First-principles data

MnNiS2 (space group P4/mmm, #123) by LDA -> net magnetization 0.91 μB per atom
ZnCr2Se4 (space group Fd-3m) by PBE -> formation energy -0.59 eV atom⁻¹
LuFe2O4 (space group C2/m, #12), biaxial ε_∥ = +2%, (001) plane by PBE -> d_max from Fe to its first coordination shell 2.139 angstrom, strain perpendicular to the (001) plane -2.486 %
ordered Hf0.25Ti0.75O2 (space group Cmmm, #65), uniaxial ε_[100] = +2%, ε_⊥ = 0 by PBE -> hole effective mass m_h* harmonically averaged over directions 3.354 m_e, E(ε) − E(0) 5.241 meV/atom, uniaxial tensile stress (negative in compression) 7.728 GPa
PbTiO2S (space group P4/mmm, #123) by r2SCAN -> calculated band-gap energy 0.37 eV
TaMoS4 (space group P-6m2, #187), biaxial ε_∥ = +2%, (0001) plane by r2SCAN -> D(E) averaged from about 0.2 eV below to about 0.2 eV above E_F 0.398 states/eV per atom
ordered MoS1.5Se0.5 (space group P3m1, #156), -0.5% strain applied along the [1-100] axis by MACE-MPA-0+D3(BJ) (machine-learned potential) -> E(ε) − E(0) 0.371 meV/atom, uniaxial tensile stress (negative in compression) -1.294 GPa
ScGaAl2P4 (space group P4/mmm), +1% biaxial strain in the (001) plane by r2SCAN (remark: doubtful) -> E(ε) − E(0) 2.008 meV/atom
ordered Al2.5In0.5N2As (space group Cm, #8), +2.4% strain applied along the [001] axis by PBEsol -> cell parameter a 12.43 angstrom, b-axis lattice constant 3.455 angstrom, c 8.405 angstrom, mass density 4.360 g/cm3, nearest-neighbor distance averaged over all atoms 2.019 angstrom, minimum first-shell distance around In 2.120 angstrom
Cs4Si3Se3 (space group Fmm2, #42) by r2SCAN -> D(E) averaged from about 0.2 eV below to about 0.2 eV above E_F 0.265 states/eV per atom
Ta3VO10 (space group Pm), -0.8% biaxial strain in the (001) plane by PET-OMat-S+D3(BJ) (machine-learned potential) -> E(ε) − E(0) 1.831 meV/atom, mean biaxial stress (tension positive) -2.890 GPa
PbSiC2 (space group P3m1, #156) by PBEsol -> calculated band-gap energy 0.76 eV
Ba2FeTl2O6 (space group I4/mmm, #139) by PBE+U -> cell parameter a 3.948 angstrom, c 23.57 angstrom
YLuSbBi (space group R3m, #160) by MACE-MPA-0 (machine-learned potential) -> c44 45.02 GPa, Poisson's ratio (Hill) 0.261, v_L (polycrystal) 3.474 km/s, transverse elastic wave velocity in the polycrystal 1.976 km/s, Debye characteristic temperature from elastic data 210.4 K
ordered ZnS0.8Se0.2 (space group R3m, #160) by MACE-MPA-0 (machine-learned potential) -> shear modulus (VRH average) 30.10 GPa, Young's modulus (Voigt–Reuss–Hill average) 78.58 GPa, c11 116.4 GPa, c12 46.56 GPa, c13 37.68 GPa, c33 128.5 GPa
skutterudite CoAs3 by PBE -> mass density 6.670 g/cm3, nearest-neighbor distance averaged over all atoms 2.345 angstrom, cell parameter a 8.267 angstrom, mean bond length between the As site and its 4 nearest neighbours 2.457 angstrom; vs lab value: density 6.79 g/cm³ (skutterudite), a = 8.206 Å (skutterudite, 298 K)